pristine Mo(110), reaction InCp → In* + C5H5* (InCp = (cyclopentadienyl)indium) at a full inhibitor layer of (dimethylamino)trimethylsilane (bound by SiMe3(NMe2) → SiC5H14N* + ½ H2; 2.0 per nm²), less one molecule per cell,, 1.54 nm² supercell by r2SCAN+rVV10 -> Bader charge of the reacting In atom at the transition state 0.17 e